Computed values

amorphous 2:2:1 indium-gallium-zinc oxide, O atom (bonded to 2 In and 1 Ga; to 1 In and 2 Ga without the defect; 3.38 Å from the defect) at interstitial H (charge -1; as H on metal; nearest metals Zn at 1.6 Å, In at 2.1 Å, Ga at 2.7 Å, In at 2.8 Å and In at 3.3 Å) / HSE06 on r²SCAN geometries (remark: such values missed their lab check; a learned potential made the glass; usually not the lowest form at this charge; includes a lasting rearrangement of the glass) / quadrupole coupling C_Q of ¹⁷O -4.45 MHz
amorphous 1:4:1 indium-gallium-zinc oxide, H atom (of a hydroxyl; nearest O at 0.994 and 1.70 Å; its O has Ga at 1.86 Å (which has 4 O), In at 2.11 Å (5 O)) at interstitial H (charge -1; as a hydroxyl; nearest metals Ga at 2.4 Å, In at 2.4 Å, Ga at 2.6 Å, Ga at 2.7 Å and Ga at 3.3 Å) / LAK on r²SCAN geometries (remark: such values missed their lab check, which had only other elements; a learned potential made the glass; metals trap two of the electrons, and in HSE06 such forms are almost never as stable as charge +1; includes a lasting rearrangement of the glass) / quadrupole coupling C_Q of ²H 0.206 MHz / field-gradient asymmetry η 0.14